Calculations on a Na₂PtS₂(010) slab [No. 71] (6.6 Å thick film) with DFT (PBEsol) yield an EA of 3.21 eV.

With r2SCAN meta-GGA, we obtain for a silver dopant on a copper site (site 2 of 4) in SrCa₃Cu₄ [No. 156] (substituted fraction x = 1/16) a substitution energy E_sub of -0.07 eV.